First-principles data

Formula; Case; Theory; Remark; ΔE_seg, 9th → 3rd atomic layer (< 0 if favourable) [eV]; Subsurface segregation energy from the ninth to the fifth atomic plane (negative if favourable) [eV]; Segregation energy E(atomic layer 7) − E(atomic layer 9) [eV]
clean GaAs(001)-c(4×4)β, strained by −3.0% in its plane; neutral Al atom on Ga's site, 1.20 nm² surface cell; HSE06-D3(BJ)//r²SCAN+rVV10; r2SCAN+rVV10 missed its lab check; 0.01; -0.01; 0.00